DFT-r2SCAN gives a neutral Y vacancy in YSc2N3 (space group P-3m1) (24-atom cell) an electronic DOS in a window of about ±0.4 eV centered on the Fermi energy of 0.362 states/eV per atom. r2SCAN+D3(BJ)-ATM+SOC predicts that a GaH₂K(001) slab (space group Cmcm) (13.5 Å thick) has a computed minimum direct energy gap of 0.486 eV. DFT-r2SCAN predicts that Pt at the Cd position (Pt_Cd) in stannite CdCu₂SnTe₄ (1 out of 4) has a lattice parameter a of 6.205 Å, a unit-cell edge length c of 12.33 Å, a mean distance between the dopant and its 4 nearest neighbours of 2.611 Å and a volume change per atom of -1.880 %. DFT-r2SCAN predicts that the (010) surface of InGaAl2P2Sb2 (space group Cm) (10.4 Å film) has an electron affinity (EA) of 3.8 eV. r2SCAN+rVV10 predicts that a Co₅MoTi₆(010) slab (space group Cmmm) (6.3 Å thick) (remark: doubtful) has an electronic DOS in a window of about ±0.2 eV centered on the Fermi energy of 0.663 states/eV per atom. rev-vdW-DF2 gives an AsKLi₂(11-20) slab (space group R-3m) (11.0 Å thick) an electron affinity (EA) of 3.5 eV. r2SCAN+SOC predicts that a C₂InSbV₄(11-20) slab (space group P-6m2) (4.6 Å thick) has a work function φ of 4.3 eV. PET-OMat-S (machine-learned potential) gives a Cu₂NiPd₃(110) slab (space group P4/mmm) (4.1 Å thick) a surface energy per unit area of 1.5 J m-2. PET-OMat-S (machine-learned potential) gives Ti4Co16CuNi3 (space group P-43m) a Voigt–Reuss–Hill shear modulus of 75.15 GPa, a Hill-averaged Young's modulus of 196.4 GPa, a highest zone-center phonon frequency of the computed cell of 392.6 cm^-1, a ΔE_mix vs. F-43m TiCo₄Cu and F-43m TiCo₄Ni of -0.365 meV atom⁻¹, a Voigt-Reuss-Hill Poisson ratio ν_VRH of 0.307 and a longitudinal wave velocity of the polycrystalline aggregate of 5.819 km s⁻¹. vdW-DF-C09 predicts that P at the Se position (P_Se) in PdS₂SeSi (space group C2/m) (1 out of 6) (remark: doubtful) has a computed largest gap near EF of 0.421 eV. DFT (LDA) predicts that La₂O₂Sb (space group I4/mmm) has an electronic DOS in a window of about ±0.2 eV centered on the Fermi energy of 0.172 states/eV per atom. r2SCAN-L gives the (010) surface of Cu2SnS3 (space group Imm2) (17.1 Å film) a work function φ of 4.8 eV.